{"compound": "ReWMoO9", "space_group": "P2/m", "method": "PBE", "ρ [g cm⁻³]": 5.550, "mean nearest-neighbor separation [Å]": 1.900, "lattice parameter along the a axis [Å]": 7.420, "cell parameter along the b axis [Å]": 3.814, "lattice parameter c [Å]": 7.430, "angle β between the conventional lattice vectors a and c [°]": 119.8}
{"compound": "La4Mn7CoGe4", "space_group": "R3m, #160", "method": "LDA", "ρ [g cm⁻³]": 7.380, "mean nearest-neighbor separation [Å]": 2.409, "lattice parameter along the a axis [Å]": 8.189, "lattice parameter c [Å]": 14.99, "Co–neighbour distance averaged over the 7 closest atoms [Å]": 2.439, "Mn–neighbour distance averaged over the 7 closest atoms [Å]": 2.417}
{"compound": "V2RuIrO8", "space_group": "P2/m, #10", "method": "LDA", "ρ [g cm⁻³]": 7.400, "mean nearest-neighbor separation [Å]": 1.888, "lattice parameter along the a axis [Å]": 4.531, "cell parameter along the b axis [Å]": 2.859, "lattice parameter c [Å]": 9.061, "angle β between the conventional lattice vectors a and c [°]": 90.40}
{"compound": "VCrTe3", "space_group": "R-3, #148", "method": "PBE", "ρ [g cm⁻³]": 6.422, "mean nearest-neighbor separation [Å]": 2.745, "lattice parameter along the a axis [Å]": 6.852, "lattice parameter c [Å]": 18.53, "V–neighbour distance averaged over the 6 closest atoms [Å]": 2.767, "Cr–neighbour distance averaged over the 6 closest atoms [Å]": 2.755}
{"compound": "Cd3F2BrCl3", "space_group": "Fmm2, #42", "method": "PBE", "ρ [g cm⁻³]": 3.568, "mean nearest-neighbor separation [Å]": 2.381, "lattice parameter along the a axis [Å]": 8.561, "cell parameter along the b axis [Å]": 11.25, "lattice parameter c [Å]": 10.86, "Br–neighbour distance averaged over the 3 closest atoms [Å]": 2.804}
{"compound": "FeNi3O4", "space_group": "Pm-3m", "method": "PBE", "remark": "not the ground state", "ρ [g cm⁻³]": 6.392, "mean nearest-neighbor separation [Å]": 2.126, "lattice parameter along the a axis [Å]": 4.252, "Fe–neighbour distance averaged over the 6 closest atoms [Å]": 2.126, "Ni–neighbour distance averaged over the 6 closest atoms [Å]": 2.126}
{"compound": "In2Al3As4P", "space_group": "Imm2, #44", "method": "PBEsol", "ρ [g cm⁻³]": 4.393, "mean nearest-neighbor separation [Å]": 2.461, "lattice parameter along the a axis [Å]": 4.090, "cell parameter along the b axis [Å]": 20.52, "lattice parameter c [Å]": 5.775, "P–neighbour distance averaged over the 4 closest atoms [Å]": 2.412}
{"compound": "PbSiGe6", "space_group": "Amm2, #38", "method": "r²SCAN", "ρ [g cm⁻³]": 5.685, "mean nearest-neighbor separation [Å]": 2.486, "lattice parameter along the a axis [Å]": 4.093, "cell parameter along the b axis [Å]": 8.216, "lattice parameter c [Å]": 11.66, "Si–neighbour distance averaged over the 4 closest atoms [Å]": 2.495}
{"compound": "Ti2TaNbNi4Al8", "space_group": "Fmm2, #42", "method": "PBEsol", "ρ [g cm⁻³]": 5.978, "mean nearest-neighbor separation [Å]": 2.545, "lattice parameter along the a axis [Å]": 5.743, "cell parameter along the b axis [Å]": 8.739, "lattice parameter c [Å]": 18.16, "Ta–neighbour distance averaged over the 14 closest atoms [Å]": 2.805}
{"compound": "KLaHfTiO6", "space_group": "F-43m, #216", "method": "PBE", "ρ [g cm⁻³]": 6.359, "mean nearest-neighbor separation [Å]": 2.151, "lattice parameter along the a axis [Å]": 8.055, "Ti–neighbour distance averaged over the 6 closest atoms [Å]": 1.965, "Hf–neighbour distance averaged over the 6 closest atoms [Å]": 2.063}
{"compound": "CoRuSi4", "space_group": "P4/mmm, #123", "method": "PBEsol", "ρ [g cm⁻³]": 5.559, "mean nearest-neighbor separation [Å]": 2.316, "Co–neighbour distance averaged over the 8 closest atoms [Å]": 2.288, "Ru–neighbour distance averaged over the 8 closest atoms [Å]": 2.457}
{"compound": "In4Sb3As", "space_group": "P-43m", "method": "PBEsol", "ρ [g cm⁻³]": 5.652, "mean nearest-neighbor separation [Å]": 2.731, "lattice parameter along the a axis [Å]": 6.417, "As–neighbour distance averaged over the 4 closest atoms [Å]": 2.683, "Sb–neighbour distance averaged over the 4 closest atoms [Å]": 2.812}
{"compound": "Tl4Ga4Se2TeS5", "space_group": "Pm", "method": "PBEsol", "ρ [g cm⁻³]": 6.538, "mean nearest-neighbor separation [Å]": 2.559, "lattice parameter along the a axis [Å]": 7.877, "cell parameter along the b axis [Å]": 6.303, "lattice parameter c [Å]": 7.890, "angle β between the conventional lattice vectors a and c [°]": 90.90}
{"compound": "Na7LiSe4", "space_group": "P-43m, #215", "method": "PBE", "ρ [g cm⁻³]": 2.599, "mean nearest-neighbor separation [Å]": 2.899, "lattice parameter along the a axis [Å]": 6.761, "Li–neighbour distance averaged over the 4 closest atoms [Å]": 2.841, "Na–neighbour distance averaged over the 4 closest atoms [Å]": 2.941}
{"compound": "AlGa3Sb4", "space_group": "P-43m, #215", "method": "PBEsol", "ρ [g cm⁻³]": 5.222, "mean nearest-neighbor separation [Å]": 2.651, "lattice parameter along the a axis [Å]": 6.127, "Ga–neighbour distance averaged over the 4 closest atoms [Å]": 2.650, "Al–neighbour distance averaged over the 4 closest atoms [Å]": 2.663}
{"compound": "Ga4SbAs3", "space_group": "P-43m, #215", "method": "PBEsol", "ρ [g cm⁻³]": 5.382, "mean nearest-neighbor separation [Å]": 2.489, "lattice parameter along the a axis [Å]": 5.779, "As–neighbour distance averaged over the 4 closest atoms [Å]": 2.475, "Sb–neighbour distance averaged over the 4 closest atoms [Å]": 2.586}
{"compound": "SrPbHfTiO6", "space_group": "Pmm2, #25", "method": "PBEsol", "ρ [g cm⁻³]": 7.835, "mean nearest-neighbor separation [Å]": 2.061, "lattice parameter along the a axis [Å]": 5.618, "cell parameter along the b axis [Å]": 5.640, "lattice parameter c [Å]": 4.128, "Pb–neighbour distance averaged over the 8 closest atoms [Å]": 2.705}
{"compound": "TaNb3S8", "space_group": "P-3m1", "method": "r2SCAN+D3(BJ)", "ρ [g cm⁻³]": 5.117, "mean nearest-neighbor separation [Å]": 2.465, "lattice parameter along the a axis [Å]": 6.742, "lattice parameter c [Å]": 5.905, "Ta–neighbour distance averaged over the 6 closest atoms [Å]": 2.459, "Nb–neighbour distance averaged over the 6 closest atoms [Å]": 2.475}
{"compound": "CdAl2S2O2", "space_group": "Imma, #74", "method": "r²SCAN", "ρ [g cm⁻³]": 4.362, "mean nearest-neighbor separation [Å]": 2.139, "lattice parameter along the a axis [Å]": 6.441, "cell parameter along the b axis [Å]": 6.811, "lattice parameter c [Å]": 9.112, "O–neighbour distance averaged over the 4 closest atoms [Å]": 2.094}
{"compound": "In9Al2GaN12", "space_group": "P31m, #157", "method": "PBEsol", "ρ [g cm⁻³]": 6.447, "mean nearest-neighbor separation [Å]": 2.052, "lattice parameter along the a axis [Å]": 5.936, "lattice parameter c [Å]": 11.18, "Al–neighbour distance averaged over the 4 closest atoms [Å]": 1.985, "Ga–neighbour distance averaged over the 4 closest atoms [Å]": 2.055}
{"compound": "B2Nb2S7O", "space_group": "Cm, #8", "method": "PBEsol", "ρ [g cm⁻³]": 3.827, "mean nearest-neighbor separation [Å]": 1.903, "lattice parameter along the a axis [Å]": 9.958, "cell parameter along the b axis [Å]": 7.720, "lattice parameter c [Å]": 6.652, "angle β between the conventional lattice vectors a and c [°]": 130.5}
{"compound": "Y2Re4SiGeC2", "space_group": "Amm2, #38", "method": "PBE", "ρ [g cm⁻³]": 10.90, "mean nearest-neighbor separation [Å]": 2.212, "lattice parameter along the a axis [Å]": 7.372, "cell parameter along the b axis [Å]": 3.975, "lattice parameter c [Å]": 10.89, "Si–neighbour distance averaged over the 6 closest atoms [Å]": 2.486}
{"compound": "Ti3AlO6", "space_group": "R3, #146", "method": "PBEsol", "ρ [g cm⁻³]": 4.514, "mean nearest-neighbor separation [Å]": 1.937, "lattice parameter along the a axis [Å]": 4.987, "lattice parameter c [Å]": 13.66, "Al–neighbour distance averaged over the 6 closest atoms [Å]": 1.919, "Ti–neighbour distance averaged over the 6 closest atoms [Å]": 2.033}
{"compound": "Rb3NaH4", "space_group": "Pm-3m, #221", "method": "PBE", "ρ [g cm⁻³]": 2.387, "mean nearest-neighbor separation [Å]": 2.910, "lattice parameter along the a axis [Å]": 5.820, "Na–neighbour distance averaged over the 6 closest atoms [Å]": 2.910, "Rb–neighbour distance averaged over the 6 closest atoms [Å]": 2.910}
{"compound": "MgBe2B2O6", "space_group": "Pnnm, #58", "method": "PBEsol", "ρ [g cm⁻³]": 3.181, "mean nearest-neighbor separation [Å]": 1.513, "lattice parameter along the a axis [Å]": 4.348, "cell parameter along the b axis [Å]": 5.111, "lattice parameter c [Å]": 7.513, "Mg–neighbour distance averaged over the 6 closest atoms [Å]": 2.064}
{"compound": "Mg5HgSSe5", "space_group": "Cm, #8", "method": "PBEsol", "ρ [g cm⁻³]": 3.994, "mean nearest-neighbor separation [Å]": 2.540, "lattice parameter along the a axis [Å]": 15.40, "cell parameter along the b axis [Å]": 4.212, "lattice parameter c [Å]": 9.938, "angle β between the conventional lattice vectors a and c [°]": 104.9}
{"compound": "Mo3WPt6Au6", "space_group": "I4mm", "method": "PBE", "ρ [g cm⁻³]": 17.54, "mean nearest-neighbor separation [Å]": 2.786, "lattice parameter along the a axis [Å]": 5.650, "lattice parameter c [Å]": 16.75, "Mo–neighbour distance averaged over the 12 closest atoms [Å]": 2.884, "W–neighbour distance averaged over the 12 closest atoms [Å]": 2.838}
{"compound": "HfGeSi4N8", "space_group": "I-4, #82", "method": "PBEsol", "ρ [g cm⁻³]": 5.270, "mean nearest-neighbor separation [Å]": 1.767, "lattice parameter along the a axis [Å]": 6.738, "lattice parameter c [Å]": 6.600, "Ge–neighbour distance averaged over the 4 closest atoms [Å]": 1.895, "Hf–neighbour distance averaged over the 4 closest atoms [Å]": 1.997}
{"compound": "Cu3AgI4", "space_group": "P-43m, #215", "method": "PBEsol", "ρ [g cm⁻³]": 5.989, "mean nearest-neighbor separation [Å]": 2.609, "lattice parameter along the a axis [Å]": 6.069, "Cu–neighbour distance averaged over the 4 closest atoms [Å]": 2.588, "Ag–neighbour distance averaged over the 4 closest atoms [Å]": 2.756}
{"compound": "Mg6SeSTe4", "space_group": "Cm, #8", "method": "r²SCAN", "ρ [g cm⁻³]": 4.463, "mean nearest-neighbor separation [Å]": 2.806, "lattice parameter along the a axis [Å]": 21.10, "cell parameter along the b axis [Å]": 4.067, "lattice parameter c [Å]": 7.051, "angle β between the conventional lattice vectors a and c [°]": 109.4}
{"compound": "Cs6OBr3Cl", "space_group": "R-3c, #167", "method": "PBEsol", "ρ [g cm⁻³]": 4.053, "mean nearest-neighbor separation [Å]": 3.104, "lattice parameter along the a axis [Å]": 13.61, "lattice parameter c [Å]": 16.69, "Cl–neighbour distance averaged over the 6 closest atoms [Å]": 3.393, "Br–neighbour distance averaged over the 6 closest atoms [Å]": 3.673}
{"compound": "SnSiO4", "space_group": "Pmn21, #31", "method": "PBEsol", "ρ [g cm⁻³]": 5.859, "mean nearest-neighbor separation [Å]": 1.861, "lattice parameter along the a axis [Å]": 2.963, "cell parameter along the b axis [Å]": 9.105, "lattice parameter c [Å]": 4.429, "Sn–neighbour distance averaged over the 6 closest atoms [Å]": 2.036}